Computed values

- a-In-Ga-O (cation ratio In:Ga = 3:1), O atom (neighbours In at 2.14 Å (which has 5 O), In at 2.21 Å (5 O), In at 2.27 Å (5 O), In at 2.31 Å (6 O)), pristine, quenched model 6, 1 eV broadening, energies calibrated against the measured ZnO peak: LAK with a full core hole on r2SCAN geometries (remark: such values missed their lab check; a learned potential made the glass) O K-edge absorption onset at a cross section of 0.25 Mb 531.17 eV, E_centroid (O K-edge XAS, 528–548 eV) 538.18 eV, position of the 1st of 2 absorption peaks at the O K edge 532.8 eV, O K-edge absorption peak energy (2nd of 2 peaks) 537.3 eV
- monoclinic O2Zr, Al_Zr–Ta_Zr complex, defect charge +1, electron spin 1/2, point symmetry ~C1: DD-PBE0 on HSE06 geometries (remark: a lower, rearranged state exists) net unpaired spin on all aluminum atoms combined -0.01 electrons, net unpaired spin on all oxygen atoms combined 1.03 electrons, net unpaired spin on all tantalum atoms combined 0.00 electrons, net unpaired spin on all zirconium atoms combined -0.03 electrons
- Si(111) with every top Si atom bearing a single H, etch step Cl2(g) → Cl (on a further Si) + Cl (on its neighbour Si), with the surface's Si-Si and Si-Si parted, and Si-H formed (the first reaction of Cl2 near the Si-Si back bond of (*Si)3SiH), 1.15 nm² surface cell: transition-state theory on rev-vdW-DF2//r2SCAN+rVV10 (remark: r2SCAN+rVV10 missed its lab check on barriers; another bond may react more easily) lg(r/s⁻¹) per free surface site at 25 °C, starting from the gas at a pressure of 1 Torr -2.2, lg(r/s⁻¹) per free surface site at 250 °C, starting from the gas at a pressure of 1 Torr -0.2, lg(r/s⁻¹) per free surface site at 600 °C, starting from the gas at a pressure of 1 Torr 1.0, log10(k/s⁻¹) from the adsorbed state at 25 °C 4.1, log10(k/s⁻¹) from the adsorbed state at 250 °C 7.5, log10(k/s⁻¹) from the adsorbed state at 600 °C 9.3
- β-Si3N4(0001) with 6.0 NH2 and 6.0 NH per nm², reaction N-H* + TiCp(NMe2)3 → N-Ti(C5H5)(NMe2)2* + HNMe2 (first ligand exchange), 1.50 nm² cell: rev-vdW-DF2//r2SCAN+rVV10 (remark: not checked against measurements; includes a rearrangement after desorption) energy cost of releasing the product molecule from the surface into the gas phase -0.61 eV
- V2AlC (vanadium aluminum carbide) in P63/mmc, hexagonal, oxygen trapped by the vanadium vacancy, O coordinated by 3 Al and 1 V: RPBE on rescaled r2SCAN geometries (remark: not checked against measurements) binding energy of interstitial oxygen to the vacancy excluding ZPE (positive for attraction) 0.48 eV, O–vacancy binding energy (relative to interstitial O, positive for attraction, with r2SCAN ZPE correction) 0.47 eV
- amorphous Nb2O5, one N2 molecule, at one cell's bottleneck, in a ring of 7 Nb and 7 O atoms, centred 1.93 Å from the nearest atom of the undisturbed glass, closest contact N to O 2.31 Å: r2SCAN+rVV10 (remark: not checked against measurements; a learned potential made the glass; bonds of the glass change) E_TS − E_gas for permeation (TS: highest point of the easiest path through the glass, gas: free-gas reference state) 1.96 eV, energy barrier for diffusion along the easiest path through the glass (highest point minus lowest-energy site) 2.20 eV, ZPE correction to the permeation barrier 0.07 eV
- non-crystalline In–Ga–Zn oxide with [In]:[Ga]:[Zn] = 1:3:2, O atom (bonded to 3 Ga at 1.86 to 1.92 Å), melt-quench model no. 6, without defects: r2SCAN with semicore states (remark: such values missed their lab check; a learned potential made the glass) C_Q(¹⁷O) 4.73 MHz
- NH2NH(ads) → NH2(ads) + NH(ads) on Ir(100): harmonic transition-state theory on RPBE//rev-vdW-DF2 log10 of the forward rate coefficient in s⁻¹ at 200 °C 10.5, log10 of the forward rate coefficient in s⁻¹ at 300 °C 11.0, log10 of the forward rate coefficient in s⁻¹ at 400 °C 11.4, log10 of the reverse rate coefficient in s⁻¹ per surface site at 300 °C, for unit coverages of the reacting species -3.0
- reaction Ti(CH3CH(CH3)O)4(g) + 9/2 [AlH(CH3)2]2(g) → Al3Ti(s) + 6 AlH2(CH3)(g) + 4 CH3C(CH3)O(g) + 4 CH3CHCH2(g) + 13/2 H2(g): optB88-vdW//rev-vdW-DF2 (remark: this method missed its lab check, putting depositions too far uphill) ΔE_elec of reaction 18.05 eV, ΔG_rxn (200 °C, each gas at 1 bar) 6.02 eV, ΔG_rxn (300 °C, each gas at 1 bar) 3.93 eV, ΔG_rxn (400 °C, each gas at 1 bar) 1.87 eV
- amorphous SiO2 with a surface OH concentration of 4.1 × 10¹⁴ cm⁻², etch step (*O)SiF3 + HF(g) + NH3(g) → *OH + NH3(g) + SiF4(g) (HF breaking the last Si-O back bond, with NH3 as the proton's relay; once the site has reacted with 2 HF), initial first coordination shell of one Si: F at 1.57, 1.57, 1.57 Å and O at 1.59 Å, in-plane cell area 1.45 nm²: r2SCAN+rVV10 (remark: this method missed its lab check on barriers; a higher saddle may lie on the way; a lower path may exist; a structure isn't fully relaxed; one patch of a glass that a learned potential made; one site of one small amorphous model; the saddle covers only a later part of the step; the saddle may be that of another motion; the surface is metastable, as it has a lower form) transition state energy with respect to the separated reactants -0.87 eV
- beta-Ga2O3 in C2/m, monoclinic, F_O–Va_Ga complex, mean bond lengths 1.84 Å to the 4 O neighbours of the Ga site and 1.91 Å to the 3 Ga neighbours of the O site, net magnetization 2 μB at charge 0 and 1 μB at charge -1: HISS (remark: the host also self-traps holes; such barriers missed their lab check, and real ones can be far lower) non-radiative hole-capture barrier by Marcus theory, starting from charge state -1 0.01 eV
- the aqueous cleavage of the Si-N bond of Si(NH2)2F-NHSiH3 (a cluster model of silicon nitride) by HCl, 3 further explicit waters, etchant at 1 mol/L, its parts already together, associative path: PBE0-D3(BJ)/SMD//B3LYP-D4 (remark: this method missed its lab check; the change with temperature is unreliable; probably overstates the barrier, as another protonated group would leave first; another of the molecules may react from a side branch more easily; ωB97M-V's Si-N barriers are far below those from measured etch rates) log10 of the Eyring rate constant per bond (s⁻¹) at 80 °C and 1 M preassociated etchant 1.6
- HfZrO4 in Pc, Rh on Hf's site, polar orthorhombic phase, Hf and Zr in alternate (001) planes, charge 0, spin 1/2, about C1 symmetry, nucleus: O with 1 Rh at 2.07 Å, 2 Zr at 2.13 to 2.25 Å and 1 Hf at 2.35 Å, 2.07 Å from the atom with the most spin: HSE06 PAW-sphere p spin population of the atom 0.076 electrons
- the third transition state in the aqueous cleavage of the Ge-Ge bond of Ge(GeH3)(OH)2-GeH3 (a cluster model of germanium) by HF2⁻, no further explicit waters, etchant at 1 mol/L, associative path; at this point: 2 H transfers: ωB97M-V/SMD//B3LYP-D4 central Ge atomic charge (IAO) 1.37 e, leaving Ge atom charge (IAO) -0.12 e
- intermetallic PtAl2 in Fm-3m, cubic, vacancy-assisted zirconium migration, substituting for Al, as a complex with a vacant Al site: optB86b-vdW on r2SCAN geometries (remark: not checked against measurements) vacancy–solute binding energy, positive for attraction 0.19 eV
- SiH3N(CH3)2* → SiH2N(CH3)2* + H* on Co/Si-terminated CoSi(100) with 4.3 preadsorbed PF3 per nm², surface cell area 1.17 nm²: rev-vdW-DF2 (remark: this method missed its lab check on clean surfaces' barriers) apparent activation barrier, referenced to the gas-phase reactant -1.05 eV, E_TS(covered) − E_TS(clean), both relative to the gas phase 0.93 eV
- gas-phase ligand exchange InCl3 + Si(CH3)3(N(CH3)2) → In(N(CH3)2)Cl2 + SiCl(CH3)3: PBE0-D3(BJ)//ωB97X-D3(BJ) (remark: not checked against measurements) reaction enthalpy ΔH_r (298 K) 29.2 kJ mol⁻¹
- gaseous MoO(acac), name: (acetylacetonato)oxomolybdenum: G0W0@ωB97X-D3(BJ)//ωB97X-D3(BJ) (remark: not checked against measurements; a ground state's spin is unsure) binding energy of occupied level 7 counted down from the HOMO, degenerate levels counted once 11.9 eV, binding energy of occupied level 8 counted down from the HOMO, degenerate levels counted once 12.2 eV, binding energy of occupied level 9 counted down from the HOMO, degenerate levels counted once 12.8 eV, binding energy of occupied level 10 counted down from the HOMO, degenerate levels counted once 13.1 eV, binding energy of occupied level 11 counted down from the HOMO, degenerate levels counted once 13.7 eV, binding energy of occupied level 12 counted down from the HOMO, degenerate levels counted once 14.1 eV
- water molecule added to amorphous gallium–zinc oxide (Ga:Zn = 1:2), either intact or as two hydroxyl groups, at a site beside a void where it rests at charge 0 as two hydroxyls, with O bonded to Zn at 1.98 Å, Zn at 2.00 Å, Zn at 2.11 Å, and O bonded to Zn at 1.89 Å, Zn at 1.94 Å, Zn at 2.22 Å, Fermi level at the conduction band minimum, against water vapour: r²SCAN (remark: a learned potential made the glass; not checked against measurements, and a related check on crystals missed; without dispersion; one site in one model) charged-state formation energy (q = 0) -1.65 eV
- Si_Ga in free-standing monolayer GaTe: r2SCAN+rVV10 (remark: such values missed their lab check) charge-state transition level (+/0) referenced to the VBM 1.38 eV, charge-state transition level (+/0) under the CBM 0.46 eV, (+1/0) charge transition level relative to the vacuum level -4.15 eV, charge-state transition level (0/-) referenced to the VBM 1.81 eV, charge-state transition level (0/-) under the CBM 0.03 eV, (0/-1) charge transition level relative to the vacuum level -3.72 eV
- amorphous Ga-Zn oxide (Ga:Zn = 5:1), Ga atom (bonded to 5 O; 3.96 Å from the defect) at interstitial H (charge +1; as a hydroxyl; nearest metals Ga at 2.4 Å, Ga at 2.5 Å, Ga at 2.7 Å, Ga at 3.1 Å and Ga at 3.4 Å): LAK on r2SCAN geometries (remark: such values missed their lab check; a learned potential made the glass; includes a lasting rearrangement of the glass) quadrupole interaction constant C_Q of the ⁷¹Ga nucleus 18.0 MHz
- Nb4N3 (niobium nitride) in I4/mmm, tetragonal, vacancy-assisted sodium migration, substitutional on the Nb site, paired with a Nb vacancy, chemical potentials limited by the elemental phases or spontaneous vacancy formation, competing compounds neglected: PBEsol on r2SCAN geometries (remark: the same calculation in r2SCAN missed its lab check; diffusion in real samples may be far faster) diffusion activation energy at the equilibrium vacancy concentration under Nb-rich conditions 5.74 eV, diffusion activation energy at the equilibrium vacancy concentration under N-rich conditions 3.70 eV
- a shorted capacitor of wurtzite Al0.67Sc0.33N (0001) between Mo(110) electrodes, 8 cation planes thick, ordered alloy with zigzag chains of the rarer cation, bcc Mo strained to fit the film, abrupt single-domain model, with 1/3 N removed and 1/3 O added for each outermost cation at its top interface, polarized toward the top interface: r2SCAN+rVV10 (remark: not checked against measurements) through-thickness electric field in the film (positive along P, negative against it) -0.9 MV/cm
- amorphous In-Zn oxide (In:Zn = 2:1), O atom (bonded to 3 In and 1 Zn at 2.01 to 2.35 Å), defect-free, quenched sample 5: r2SCAN with semicore states (remark: such values missed their lab check; a learned potential made the glass) C_Q(¹⁷O) 2.51 MHz